Calculations on the fluorine-germanium pair (F<sub>i</sub>–Ge<sub>In</sub>) in c-In<sub>2</sub>O<sub>3</sub> (charge +1, spin 1/2, on the In site with 6 O at a mean 2.18 Å, about C1 symmetry, nucleus: In with 6 O at 2.10 to 2.37 Å, 2.37 Å from the atom with the most spin) with HSE06 (remark: a lower, rearranged state exists; the isotropic part lacks core polarization) yield a smallest-magnitude principal value of the ¹¹⁵In hyperfine tensor of -33.7 MHz, an A(¹¹⁵In) principal value (second largest in magnitude) of -33.8 MHz and a largest-magnitude principal component of the indium-115 hyperfine interaction of -38.4 MHz.
Calculations on the transition state for gas-phase addition of HI to WOCl<sub>4</sub> to form W(OH)Cl<sub>4</sub>I (singlet pathway) with ωB97X-D3(BJ) yield an imaginary-mode wavenumber (magnitude) of 1360 cm-1 and a Hirshfeld group charge Q of the atoms originating from the first reactant of -0.09 e.
Calculations on C migration by the interstitial mechanism in Ti (space group P63/mmc) (in the fastest direction, within the (001) plane, under 1 bar each of CH4 and H2, as if the solution stayed dilute and no compound formed) with r²SCAN + harmonic transition-state theory (remark: this method missed its lab check on diffusivities; beyond the dilute limit, so only a formal value) yield a log₁₀ of the permeability Φ (atoms m⁻¹ s⁻¹) at 100 °C of 14.8, a log₁₀ of the permeability Φ (atoms m⁻¹ s⁻¹) at 400 °C of 20.7 and a log₁₀ of the permeability Φ (atoms m⁻¹ s⁻¹) at 800 °C of 23.7.
Calculations on Ta(NH2)I2 adsorbed on N-terminated ε-TaN(10-11) with r²SCAN+rVV10//rev-vdW-DF2 (remark: the same calculation in rev-vdW-DF2 missed its lab check; some starts fell apart, so it may be short-lived) yield a formation energy w.r.t. Ta(s) + HI(g) + NH<sub>3</sub>(g) + H<sub>2</sub>(g) of -5.77 eV.
Calculations on interstitial nitrogen (N<sub>i</sub>) in β-Si<sub>3</sub>N<sub>4</sub> (space group P6<sub>3</sub>/m) (charge -2, spin 1/2, about C1 symmetry, nucleus: N with 3 Si at 1.70 to 1.86 Å, 2.07 Å from the atom with the most spin) with HSE06 (remark: this charge is never the stable one) yield a nitrogen-14 hyperfine interaction tensor eigenvalue closest to zero of -7.69 MHz, a ¹⁴N HFC principal value A<sub>ii</sub> (second largest in magnitude) of -7.97 MHz, an A(¹⁴N) principal value (largest in magnitude) of 50.7 MHz and a core-polarization contribution to the ¹⁴N isotropic hyperfine coupling constant of -20.0 MHz.
With ωB97X-D3(BJ), we obtain for the gas-phase ligand exchange VCl4 + Al(CH3)3 → V(CH3)Cl3 + Al(CH3)2Cl a reacting V-Cl bond length in reactant 1 of 2.12 Å, a Mayer bond order of the first reactant's reacting vanadium–chlorine bond of 1.20, a q(V) (Hirshfeld, reactant 1) of 0.34 e, an Al–C interatomic distance for the bond undergoing reaction in the second reactant of 1.96 Å, a Mayer bond index for the Al-C bond that reacts in the second reactant of 1.05 and a charge on the aluminum centre in the second reactant by Hirshfeld partitioning of 0.59 e.
With PBEsol on r²SCAN geometries, we obtain for glide on (110) with slip vector 1/2[1-11] in WSi<sub>2</sub> (space group I4/mmm) (interlayer gap 2.26 Å at the cut, equibiaxial tensile strain of 2% within the slip plane) (remark: not checked against measurements) an unstable stacking fault energy γ<sub>usf</sub> with in-plane relaxation also allowed of 1925 mJ/m².
Calculations on Hf on In's site next to a vacancy of O in InGaZnO4 (space group P2/m) (with its cations ordered, on the In site with 6 O neighbours at a mean 2.19 Å and the O site with 3 In + 1 Zn neighbours at a mean 2.12 Å, net spin 1 μB at charge +2 and 0 μB at charge +1, in a metastable form at charge +2) with HISS (remark: one charge is never the lowest (negative U); the pair isn't bound at some charges; one vibration describes it poorly; such barriers missed their lab check, and real ones can be far lower) yield a height of the crossing point above the initial-state minimum in the configuration coordinate diagram, electron capture at q = +2 of 0.00 eV, a Marcus barrier height for electron trapping at the defect with charge +2 of 0.00 eV, a classical hole capture barrier at charge +1 from the configuration coordinate diagram of 0.55 eV and a Marcus-theory energy barrier to hole capture, initial charge +1 of 0.52 eV.
With r²SCAN on r²SCAN+rVV10 geometries, we obtain for the reaction B-O + H2O → B-OH + H-O of one molecule with one B-O bond in borophosphosilicate glass with three B and two P to 14 Si (modelled as Si28B6P4O75) (at one 1.36 Å bond picked for a low product, with the attacked B bonded to 3 O, and the leaving O to 1 B and 1 Si at an angle of 149° to the bond) (remark: not checked against measurements; the glass is a bond-switching model) an energy of the molecular precursor state relative to the gas-phase molecule plus the empty glass of -0.42 eV.
With LAK on r²SCAN geometries, we obtain for an O atom (neighbours Ga at 1.81 Å (which has 4 O), In at 2.18 Å (5 O), In at 2.18 Å (6 O); 2.78 Å from the defect) at an O vacancy (charge +1; the missing O was bonded to 1 In, 1 Ga and 1 Zn; nearest metals In at 1.9 Å, Zn at 2.0 Å, Ga at 2.7 Å, Zn at 3.4 Å and Ga at 3.5 Å) in amorphous indium gallium zinc oxide with an atomic ratio of In:Ga:Zn = 1:2:1 (remark: a learned potential made the glass; it may ionize in a larger cell; this form is never the stable one in HSE06) a s-projected atomic spin population (PAW sphere) of 0.005 electrons and a p spin population ρ<sub>p</sub> inside the atom's PAW sphere of 0.037 electrons.
With r²SCAN + T-matrix and Boltzmann transport, we obtain for indium at the gallium position (InGa) in beta-Ga<sub>2</sub>O<sub>3</sub> (neutral defect on the octahedrally coordinated Ga site, orientation-averaged) (remark: this method missed its lab check) a defect concentration n<sub>d</sub> that lowers κ<sub>L</sub> by 10% at room temperature of 1.1e+20 per cm³.
Calculations on brittle cleavage along a (111) sheet of As solutes occupying Rh lattice sites in Rh (space group Fm-3m) (4.0 As atoms/nm² (1 per 4 primitive surface cells), charge-neutral supercell, cleaved between atomic layers 2.19 Å apart) with PBEsol on rescaled r²SCAN geometries (remark: not checked against measurements) yield a change in rigid work of separation per As atom relative to the pure crystal of -1.29 eV, a rigid-block cohesive strength estimated at the separation of maximum traction in r2SCAN of 31.3 GPa and a peak traction change Δσ<sub>max</sub>/σ<sub>max</sub>,0 relative to the pure crystal (estimated at the r²SCAN peak opening) of -17.3 %.
Calculations on the aqueous equilibrium [Mn(H2O)6]³⁺ + HO2⁻ ⇌ [Mn(HO2)(H2O)5]²⁺ + H2O (ligand, in any protonation state: peroxide) with r²SCAN-D4/SMD//B3LYP-D4 with no outer waters (remark: the same calculation in ωB97M-V/SMD missed its lab check; the method's mean absolute error on like measurements is 8.8 log units; spin-contaminated) yield a log10 of the complex formation constant at 25 °C of 36.7.
With rev-vdW-DF2, we obtain for the Si-precovered Ru(0001) slab (15.7 Si atoms/nm²) with adsorbed Ru(acac)2 (1.59 nm² cell, acac: acetylacetonate) (remark: the search may have missed a lower arrangement of the layer) a q<sub>Bader</sub>(ads) of -1.35 e, a work-function difference between the surface with and without the adsorbate of -1.06 eV and a wavenumber of the stiffest harmonic adsorbate mode of 3104 cm-1.
With PBEsol, we obtain for randomly distributed Al vacancies in Al<sub>8</sub>Mo<sub>3</sub> (space group C2/m) (6.1 defects per 100 lattice sites, i.e. 8% of the Al sublattice) a Fermi-level DOS per atom of 0.32 states/(eV atom).
Calculations on dicarbonyl(methylcyclopentadienyl)(nitrosyl)molybdenum adsorbed on a full inhibitor layer of bis(dimethylamino)dimethylsilane (bound by SiMe2(NMe2)2 → SiC4H12N* + C2H6N*; 1.1 per nm²) on bare TiN(100) surface (cell footprint 1.78 nm²) with r²SCAN+rVV10 (remark: it binds more strongly between the inhibitors) yield a shortest oxygen–titanium distance, from the molecule to the surface of 1.84 Å, a height of the precursor's Mo relative to the undisturbed layer's topmost non-H atom of 1.6 Å and a net Bader charge of the adsorbed molecule of -1.30 e.